{"compound": "non-crystalline In-Ga oxide of metal composition In:Ga = 1:5", "system": "In atom (bonded to 5 O; to 6 O without the defect; 2.35 Å from the defect) at an O vacancy (charge +2; the missing O was bonded to 2 In and 2 Ga; nearest metals Ga at 2.0 Å, In at 2.4 Å, In at 3.0 Å, Ga at 3.1 Å and In at 3.3 Å)", "method": "LAK on r2SCAN geometries", "remark": "such values missed their lab check, which had only other elements; a learned potential made the glass; includes a lasting rearrangement of the glass", "¹¹⁵In quadrupolar coupling constant C_Q [MHz]": 158}
{"compound": "non-crystalline In-Ga oxide of metal composition In:Ga = 3:1", "system": "In atom (bonded to 5 O at 2.09 to 2.24 Å), quenched structure 2, no defects", "method": "r2SCAN with semicore states", "remark": "such values missed their lab check, which had only other elements; a learned potential made the glass", "¹¹⁵In quadrupolar coupling constant C_Q [MHz]": 287}
{"compound": "amorphous In2O3", "system": "In atom (bonded to 5 O; 3.99 Å from the defect) at an O vacancy holding one H (charge -1; as H on metal; the missing O was bonded to 3 In; nearest metals In at 1.4 Å, In at 1.9 Å, In at 2.3 Å, In at 3.1 Å and In at 3.8 Å)", "method": "HSE06 on r2SCAN geometries", "remark": "such values missed their lab check, which had only other elements; a learned potential made the glass; metals trap two of the electrons, and in HSE06 such forms are almost never as stable as charge +1", "¹¹⁵In quadrupolar coupling constant C_Q [MHz]": 333}
{"compound": "amorphous InGaZnO4 with a low mass density of 4.75 g cm⁻³", "system": "In atom (bonded to 5 O; 3.63 Å from the defect) at an O vacancy holding one H (charge -1; as H on metal; the missing O was bonded to 3 In; nearest metals In at 2.0 Å, In at 2.6 Å, In at 2.9 Å, Zn at 3.1 Å and In at 3.6 Å)", "method": "LAK on r2SCAN geometries", "remark": "such values missed their lab check, which had only other elements; a learned potential made the glass; metals trap two of the electrons, and in HSE06 such forms are almost never as stable as charge +1", "¹¹⁵In quadrupolar coupling constant C_Q [MHz]": 337}
{"compound": "non-crystalline In-Zn oxide of metal composition In:Zn = 1:1", "system": "In atom (bonded to 6 O; 2.88 Å from the defect) at interstitial H (charge +1; as a hydroxyl; nearest metals Zn at 2.3 Å, Zn at 2.5 Å, In at 2.6 Å, Zn at 2.9 Å and In at 2.9 Å)", "method": "HSE06 on r2SCAN geometries", "remark": "such values missed their lab check, which had only other elements; a learned potential made the glass", "¹¹⁵In quadrupolar coupling constant C_Q [MHz]": -210}
{"compound": "amorphous 10:1:1 indium-gallium-zinc oxide", "system": "In atom (bonded to 5 O; 3.72 Å from the defect) at an O vacancy (charge +2; the missing O was bonded to 4 In; nearest metals In at 2.2 Å, In at 2.5 Å, In at 2.6 Å, In at 2.6 Å and In at 3.7 Å)", "method": "LAK on r2SCAN geometries", "remark": "such values missed their lab check, which had only other elements; a learned potential made the glass", "¹¹⁵In quadrupolar coupling constant C_Q [MHz]": 219}
{"compound": "amorphous 2:1:1 indium-gallium-zinc oxide", "system": "In atom (bonded to 5 O and 1 H; to 5 O without the defect; 1.88 Å from the defect) at interstitial H (charge -1; as H on metal; nearest metals In at 1.8 Å, In at 1.9 Å, Ga at 2.8 Å, In at 3.4 Å and Ga at 3.5 Å)", "method": "r²SCAN", "remark": "such values missed their lab check, which had only other elements; a learned potential made the glass; usually not the lowest form at this charge", "¹¹⁵In quadrupolar coupling constant C_Q [MHz]": 60, "ηQ": 0.67}
{"compound": "amorphous 3:1:2 indium-gallium-zinc oxide", "system": "In atom (bonded to 5 O at 2.04 to 2.26 Å), quenched structure 4, no defects", "method": "r²SCAN", "remark": "such values missed their lab check, which had only other elements; a learned potential made the glass; the sign means little, as η is near 1", "¹¹⁵In quadrupolar coupling constant C_Q [MHz]": 227, "ηQ": 0.95}
{"compound": "non-crystalline In-Ga oxide of metal composition In:Ga = 1:1", "system": "In atom (bonded to 5 O; 2.61 Å from the defect) at interstitial H (charge -1; as a hydroxyl; nearest metals Ga at 2.4 Å, In at 2.6 Å, Ga at 2.9 Å, Ga at 3.0 Å and Ga at 3.1 Å)", "method": "r²SCAN", "remark": "such values missed their lab check, which had only other elements; a learned potential made the glass; metals trap two of the electrons, and in HSE06 such forms are almost never as stable as charge +1; includes a lasting rearrangement of the glass", "¹¹⁵In quadrupolar coupling constant C_Q [MHz]": -206, "ηQ": 0.85}
{"compound": "amorphous In-Ga-Zn oxide (In:Ga:Zn = 3:1:1)", "system": "In atom (neighbours O at 2.03, 2.15, 2.16, 2.16, 2.38 and 2.55 Å; nearest metal Zn at 3.00 Å; 2.77 Å from the defect) at interstitial H (charge +1; as a hydroxyl; nearest metals In at 2.6 Å, In at 2.6 Å, In at 2.8 Å, In at 2.9 Å and In at 3.1 Å)", "method": "LAK on r2SCAN geometries", "remark": "such values missed their lab check, which had only other elements; a learned potential made the glass", "¹¹⁵In quadrupolar coupling constant C_Q [MHz]": -302, "ηQ": 0.67}
{"compound": "amorphous In-Ga-Zn oxide (In:Ga:Zn = 4:1:1)", "system": "In atom (bonded to 5 O and 1 H; to 5 O without the defect; 2.04 Å from the defect) at interstitial H (charge -1; as H on metal; nearest metals In at 1.9 Å, Zn at 2.0 Å, In at 2.0 Å, Ga at 3.2 Å and In at 3.5 Å)", "method": "HSE06 on r2SCAN geometries", "remark": "such values missed their lab check, which had only other elements; a learned potential made the glass; usually not the lowest form at this charge", "¹¹⁵In quadrupolar coupling constant C_Q [MHz]": 127}
{"compound": "amorphous In-Ga-Zn oxide (In:Ga:Zn = 5:1:6)", "system": "In atom (bonded to 5 O; 3.66 Å from the defect) at an O vacancy holding two H (charge +2; as one H on metal and a hydroxyl; the missing O was bonded to 3 In; nearest metals In at 2.0 Å, In at 2.3 Å, In at 2.6 Å, In at 2.9 Å and In at 3.3 Å)", "method": "HSE06 on r2SCAN geometries", "remark": "such values missed their lab check, which had only other elements; a learned potential made the glass", "¹¹⁵In quadrupolar coupling constant C_Q [MHz]": -237}
{"compound": "amorphous 4:2:3 indium-gallium-zinc oxide", "system": "In atom (bonded to 6 O; 3.08 Å from the defect) at interstitial H (charge +1; as a hydroxyl; nearest metals Zn at 2.4 Å, In at 2.5 Å, Zn at 2.6 Å, In at 2.7 Å and Ga at 3.0 Å)", "method": "r²SCAN", "remark": "such values missed their lab check, which had only other elements; a learned potential made the glass", "¹¹⁵In quadrupolar coupling constant C_Q [MHz]": -223, "ηQ": 0.70}
{"compound": "non-crystalline In-Zn oxide of metal composition In:Zn = 2:1", "system": "In atom (bonded to 5 O; to 6 O without the defect; 3.59 Å from the defect) at interstitial H (charge +1; as a hydroxyl; nearest metals In at 2.6 Å, In at 2.6 Å, Zn at 2.7 Å, Zn at 2.8 Å and Zn at 3.0 Å)", "method": "HSE06 on r2SCAN geometries", "remark": "such values missed their lab check, which had only other elements; a learned potential made the glass; includes a lasting rearrangement of the glass", "¹¹⁵In quadrupolar coupling constant C_Q [MHz]": -245}
{"compound": "amorphous 1:3:2 indium-gallium-zinc oxide", "system": "In atom (bonded to 5 O at 2.04 to 2.27 Å), quenched structure 4, no defects", "method": "HSE06 on r2SCAN geometries", "remark": "such values missed their lab check, which had only other elements; a learned potential made the glass", "¹¹⁵In quadrupolar coupling constant C_Q [MHz]": -161}
{"compound": "amorphous 1:1:2 indium-gallium-zinc oxide", "system": "In atom (bonded to 4 O; to 5 O without the defect; 2.63 Å from the defect) at an O vacancy holding one H (charge +1; as H on metal; the missing O was bonded to 3 In and 1 Zn; nearest metals Zn at 1.9 Å, In at 2.2 Å, In at 2.3 Å, In at 2.7 Å and Zn at 3.6 Å)", "method": "HSE06 on r2SCAN geometries", "remark": "such values missed their lab check, which had only other elements; a learned potential made the glass; includes a lasting rearrangement of the glass", "¹¹⁵In quadrupolar coupling constant C_Q [MHz]": -380}
{"compound": "non-crystalline In-Zn oxide of metal composition In:Zn = 1:2", "system": "In atom (bonded to 5 O; 2.43 Å from the defect) at interstitial H (charge -1; as a hydroxyl; nearest metals Zn at 2.4 Å, In at 2.4 Å, In at 2.8 Å, Zn at 3.0 Å and In at 3.0 Å)", "method": "LAK on r2SCAN geometries", "remark": "such values missed their lab check, which had only other elements; a learned potential made the glass; it may ionize in a larger cell; metals trap two of the electrons, and in HSE06 such forms are almost never as stable as charge +1", "¹¹⁵In quadrupolar coupling constant C_Q [MHz]": 230}